DFT results

monolayer GaSe on TaC(100) was studied in r2SCAN+rVV10 with HSE06 band edges (remark: this method failed a lab check: a barrier's change between two contacts, against spectra), where its n-type Schottky barrier height equals 0.392 eV and its p-type Schottky barrier height equals 2.596 eV.
the monoclinic Ir₄Si₅ (100)/tetragonal Sr₃SiO₅ (101) contact was studied in r2SCAN+rVV10 with HSE06 band edges (remark: this method failed a lab check: a barrier's change between two metals on one substrate), where its n-type Schottky barrier height equals 2.22 eV and its p-type Schottky barrier height equals 3.39 eV.
Within r2SCAN with HSE06 band edges, Si (110) covered by ZrSi₂, with As segregated at the interface (remark: this method failed its lab check) is found to have an n-type Schottky barrier height of 0.40 eV and a p-type Schottky barrier height of 0.72 eV.
the monoclinic Pd₇Se₂ (10-1)/tetragonal ZrO₂ (100) contact was studied in r2SCAN+rVV10 with HSE06 band edges (remark: this method failed a lab check: a barrier's change between two metals on one substrate), where its n-type Schottky barrier height equals 2.38 eV and its p-type Schottky barrier height equals 3.31 eV.